First-principles data

When La on Hf's site next to Zr on Hf's site in monoclinic HfO2 (P21/c) (charge 0, spin 1/2, about C1 symmetry, nucleus: O with 2 Hf at 2.04 to 2.10 Å, 1 O at 2.09 Å and 1 La at 2.36 Å, with the most spin) is calculated with r²SCAN on HSE06 geometries, the quadrupole coupling eQVzz/h of ¹⁷O is -7.39 MHz and the net spin on the atom (in its Voronoi cell) is 0.461 electrons.
When the (Al_{Si} + Si_{Hf}) complex in hafnon (HfSiO4) (charge -2, spin 1/2, about C1 symmetry, nucleus: O with 1 Si at 1.67 Å, 1 Al at 1.75 Å and 1 Hf at 2.22 Å, 1.67 Å from the atom with the most spin) is calculated with r²SCAN on HSE06 geometries, the quadrupole coupling eQVzz/h of ¹⁷O is -3.45 MHz and the net spin on the atom (in its Voronoi cell) is 0.049 electrons.
We ran r²SCAN on HSE06 geometries on the (Y_{Al} + O_{i}) complex in alpha-Al2O3 (R-3c) (charge -1, spin 1/2, about C1 symmetry, nucleus: O with 3 Al at 1.84 to 2.00 Å and 1 O at 1.86 Å, with the most spin) (remark: this charge is never the stable one) and found that its quadrupole coupling eQVzz/h of ¹⁷O is -5.89 MHz and its net spin on the atom (in its Voronoi cell) is 0.500 electrons.
We ran r²SCAN on HSE06 geometries on the (Be_{Ga} + Hf_{Ga}) complex in monoclinic Ga2O3 (charge +1, spin 1/2, on the Ga site with 4 O at a mean 1.84 Å and the Ga site with 6 O at a mean 2.00 Å, about C1 symmetry, nucleus: O with 1 Be at 1.61 Å and 2 Ga at 1.83 to 1.95 Å, 2.67 Å from the atom with the most spin) and found that its quadrupole coupling eQVzz/h of ¹⁷O is 5.08 MHz and its net spin on the atom (in its Voronoi cell) is 0.037 electrons.
We ran r²SCAN on HSE06 geometries on the Li_{Zr} defect in monoclinic ZrO2 (P2_1/c) (charge -2, spin 1/2, about C1 symmetry, nucleus: O with 3 Zr at 2.05 to 2.20 Å, 2.72 Å from the atom with the most spin) (remark: this charge is never the stable one; the sign means little, as η is near 1) and found that its quadrupole coupling eQVzz/h of ¹⁷O is -1.24 MHz.
We ran PBEsol on HSE06 geometries on the Co_{Ti} defect in anatase (TiO2) (charge +2, spin 3/2, about C1 symmetry, nucleus: O with 3 Ti at 1.91 to 2.00 Å, 4.21 Å from the atom with the most spin, mean of 2 alike) (remark: a lower, rearranged state exists; another electronic state than HSE06's; the sign means little, as η is near 1) and found that its quadrupole coupling eQVzz/h of ¹⁷O is -0.90 MHz.
When Al on Hf's site next to W on Hf's site in HfZrO4 (Pc) (polar orthorhombic phase, Hf and Zr in alternate (001) planes, charge -2, spin 3/2, about C1 symmetry, nucleus: O with 1 Zr at 2.11 Å, 1 W at 2.13 Å and 1 Hf at 2.14 Å, 2.13 Å from the atom with the most spin) is calculated with r²SCAN on HSE06 geometries (remark: the sign means little, as η is near 1), the quadrupole coupling eQVzz/h of ¹⁷O is -1.96 MHz.
When the (Si_{La} + Sr_{La}) complex in hexagonal La2O3 (charge +1, spin 1/2, about C1 symmetry, nucleus: O with 4 La at 2.37 to 2.45 Å, 2.88 Å from the atom with the most spin) is calculated with r²SCAN on HSE06 geometries (remark: a lower, rearranged state exists), the quadrupole coupling eQVzz/h of ¹⁷O is -1.04 MHz and the net spin on the atom (in its Voronoi cell) is 0.048 electrons.
When the (Ca_{Y} + F_{O}) complex in C-type Y2O3 (charge -1, spin 1/2, on the Y site with 6 O at a mean 2.28 Å, about C1 symmetry, nucleus: O with 4 Y at 2.21 to 2.30 Å, 4.55 Å from the atom with the most spin) is calculated with PBEsol on HSE06 geometries (remark: the sign means little, as η is near 1), the quadrupole coupling eQVzz/h of ¹⁷O is -1.07 MHz.
We ran r²SCAN on HSE06 geometries on the (Hf_{Si} + Na_{i}) complex in α-quartz SiO2 (P3_221) (charge 0, spin 1/2, about C1 symmetry, nucleus: O with 1 Si at 1.58 Å, 1 Hf at 2.01 Å and 1 Na at 2.12 Å, 2.01 Å from the atom with the most spin) (remark: this charge is never the stable one) and found that its quadrupole coupling eQVzz/h of ¹⁷O is -3.25 MHz and its net spin on the atom (in its Voronoi cell) is 0.047 electrons.
When Li on Zn's site next to N on O's site in wurtzite ZnO (P63mc) (charge -1, spin 1/2, about C3v symmetry, nucleus: O with 4 Zn at 1.95 to 1.99 Å, 3.28 Å from the atom with the most spin, mean of 6 alike) is calculated with r²SCAN on HSE06 geometries, the quadrupole coupling eQVzz/h of ¹⁷O is 0.46 MHz and the net spin on the atom (in its Voronoi cell) is -0.002 electrons.